Simulation summary

formula  symmetry  system  method  remark  result
nickel monosilicide  Pnma  boron incorporated on the silicon sublattice (BSi)  PBEsol + defect scattering theory  not checked against measurements  direction-averaged residual resistivity per atomic percent in the dilute limit 2.89 μΩ cm per at.%
gas-phase reaction Ge(NEtMe)2 → Ge(NHMe)(NEtMe) + C2H4  -  -  transition-state theory on r2SCAN-D4//PBE0-D3(BJ)  not checked against measurements  decadic logarithm of k∞ in s⁻¹ at a temperature of 200 °C -16.2; decadic logarithm of k∞ in s⁻¹ at a temperature of 300 °C -11.0; decadic logarithm of k∞ in s⁻¹ at a temperature of 400 °C -7.3
gas-phase reaction Al(CH3CH(CH2)CH3)2Br → AlH(CH3CH(CH2)CH3)Br + CH3C(CH2)CH3  -  -  transition-state theory on ωB97M-V//PBE0-D3(BJ) with Lindemann falloff  this method missed its lab check on main-group rates; the saddle lies below the separated products  log10 k (s⁻¹) at 300 °C in 100 Pa N2 2.4
clean (110) surface of tungsten  -  HfCl4 adsorbed on a full inhibitor layer of isopropanol (bound by iPrOH → C3H7O* + ½ H2; 4.0 per nm²), 1.48 nm² surface unit cell  r2SCAN+rVV10  not checked against measurements; it binds more strongly between the inhibitors  molecular ΔE_ads (negative for binding) -0.38 eV